{"compound": "interface of AlAs0.125P0.75Sb0.125 with GeSn (Sn fraction 0.0625), coherently strained to (110)-oriented Ge", "method": "HSE06 with spin–orbit coupling", "remark": "this method failed a lab check: barrier for electrons", "conduction-band edge of Ge0.9375Sn0.0625 above that of AlAs0.125P0.75Sb0.125 [eV]": 0.121}
{"compound": "interstitial hydrogen impurity at the interface between Ag(110) and GaAs(110)", "system": "sheet concentration of 2.2×10¹⁴ atoms/cm²", "method": "HSE06", "remark": "another sort of site lies lower; a coarse k-mesh; an idealized interface; the same calculation in r2SCAN failed its lab check on Si and Ge", "ΔφBn, doped minus clean interface [eV]": 0.14}
{"compound": "P-4m2 AlInAs2(112) [zincblende (110)] with a P-4m2 InGaAs2(112) [zincblende (110)] overlayer, fit 2", "method": "HSE06", "remark": "not checked against measurements", "valence-band edge of InGaAs2 above that of AlInAs2 [eV]": 0.25, "conduction-band edge of InGaAs2 above that of AlInAs2 [eV]": -0.58}
{"compound": "Fm-3m Ag(111) on P21/c Ba2TiO4(10-1)", "method": "r2SCAN+rVV10", "d_min (film–substrate) [Å]": 2.22, "interface dipole [eV]": 1.74}